Calculated properties

Within r2SCAN meta-GGA, the F–C complex (F_i–C_Si) in 4H-CSi (space group P63mc) (at the h site of Si, total magnetic moment 1 μ_B for q = 0 and 0 μ_B for q = -1, metastable configuration for q = -1) (remark: one charge is never the lowest (negative U); the pair isn't bound at some charges) is found to have a mass-weighted displacement ΔQ between the charge states (0/-1) of 2.14 amu^½ Å and a largest displacement of an atom between the charge states (0/-1) of 0.34 Å.
An In atom (neighbours O at 2.05, 2.13, 2.15, 2.17 and 2.38 Å; nearest metal Zn at 2.79 Å; 3.98 Å from the defect) at interstitial H (charge +1; as a hydroxyl; nearest metals Zn at 2.4 Å, Zn at 2.5 Å, Zn at 2.5 Å, In at 2.6 Å and In at 2.7 Å) in amorphous In-Ga-Zn oxide (In:Ga:Zn = 5:1:3) was studied in HSE06 ΔSCF on r2SCAN geometries (remark: not checked against measurements; a learned potential made the glass; the structure isn't a minimum in HSE06; includes a lasting rearrangement of the glass; without the cell's charged background, about 0.2 eV higher per unit of positive charge), where its core-level In 3d binding-energy shift (relative to its element's mean in the defect-free film) equals 0.25 eV.